Task: estimate the HSE06 result for BeInAlTe4 in I-4.
Answer: calculated least direct gap 2.25 eV

When La2CuO4 (Cmce) is measured, the ordered moment is 0.48 μB (orthorhombic, for Cu, 11 K, neutron diffraction).
Task: estimate the r2SCAN result for lanthanum cuprate (La₂CuO₄) in Cmce, No. 64.
Answer: largest atomic moment 0.50 μB, magnetisation 0.00 T and lead of parallel spins over the best other order -99 meV per magnetic atom

Q: What does r2SCAN give for Zr4CoNi in I422?
A: The density is 7.28 g/cm³, the energy above competing phases is 32 meV/atom, the cohesive energy is 5.58 eV/atom and the states at Fermi level is 1.03 per eV per atom.

Task: estimate the r2SCAN result for the cobalt selenide Co₅Se₄ in P4mm, No. 99.
Answer: net magnetic moment 0.00 μB/atom

Q: What does r2SCAN give for the lithium barium nitride Li₅Ba₃N in P6₃/mcm, No. 193?
A: The volume is 33.1 Å³/atom.

Q: What does r2SCAN give for the cesium nickel oxide CsNiO₂ in C2/c, No. 15?
A: The largest atomic moment is 0.66 μB, the magnetisation is 0.00 T and the lead of parallel spins over the best other order is 0.0 meV per magnetic atom.

Task: estimate the PBE result for the lithium copper manganese oxide LiCuMn₃O₁₂ in P1, No. 1.
Answer: formation energy -1.20 eV/atom

Task: estimate the r2SCAN result for the Fe-Co-Al compound Fe₃Co₄Al in Im3̄m, No. 229.
Answer: net magnetic moment 1.86 μB/atom

Task: estimate the r2SCAN result for the scandium tantalum carbide ScTa₂C₃ in I4/mmm, No. 139.
Answer: density 10.77 g/cm³, energy above competing phases 43 meV/atom, cohesive energy 7.92 eV/atom and states at Fermi level 0.20 per eV per atom

Task: estimate the r2SCAN result for the sodium europium titanium oxide NaEuTi₂O₆ in P1, No. 1.
Answer: volume 12.1 Å³/atom

Q: What does DFT (r2SCAN) give for tavorite-type lithium iron fluorosulfate (start: r²SCAN)?
A: The band gap of the r2SCAN run from which G0W0 starts is 1.18 eV.

Task: estimate the PBEsol result for the sodium zinc sulfide Na₂ZnS₂ in Ibam, No. 72.
Answer: net magnetic moment 0.00 μB/atom

Q: What does r2SCAN give for Li4BN2(N3) in P4/mmm?
A: The electronic permittivity is 2.88.

Q: What does r2SCAN give for the technetium oxide Tc₃O₈ in Cmmm, No. 65?
A: The formation energy is -1.49 eV/atom.

Q: What does PBEsol+DMFT at 600 K with a fixed double counting give for the manganese cobalt germanide Mn₅Co₈Ge₃ in Pm3̄m, No. 221 (double counting: fixed, kelvin: 600)?
A: The magnetic ions' share of the states at the poorer edge of the gap by DMFT, taken as 0 if there is no gap or a wide band sets it is 0.0 %.

Task: estimate the r2SCAN+rVV10 result for HgAu2SnSe4 in Pc.
Answer: net magnetic moment 0.00 μB/atom

Task: estimate the PBEsol+DMFT at 600 K with a fixed double counting result for Sr₂Mn₄GeP₃ in P4/mmm, No. 123 (double counting: fixed, kelvin: 600).
Answer: magnetic ions' share of the states at the poorer edge of the gap by DMFT, taken as 0 if there is no gap or a wide band sets it 0.0 %

Q: What does PBE give for the lithium strontium phosphide LiSrP in Pnma, No. 62?
A: The formation energy is -1.00 eV/atom.

Task: estimate the r2SCAN result for CaLu4ON4 in I4/mmm.
Answer: volume 13.4 Å³/atom

Q: What does r2SCAN give for Pr₂Tc₂O₇ pyrochlore?
A: The density is 6.75 g/cm³ and the energy above competing phases is -46 meV/atom.

Experiment gives CdTiO3 (phase not stated) a band gap of 2.8 eV.
Task: estimate the HSE06 result for CdTiO3 in R3c.
Answer: calculated band gap 4.10 eV

Task: estimate the r2SCAN+U+rVV10 result for molybdenum oxytetrachloride (MoOCl₄) in I4, No. 79 (treated as non-magnetic).
Answer: density 3.05 g/cm³

Q: What does r2SCAN give for the (110) surface plane of Zr-Pd-Cd compound Zr₃Pd₄Cd in Im3̄m, No. 229?
A: The surface energy is 1.26 J/m2.

Task: estimate the PBEsol result for LuPtAl2 in Cmcm.
Answer: volume 17.9 Å³/atom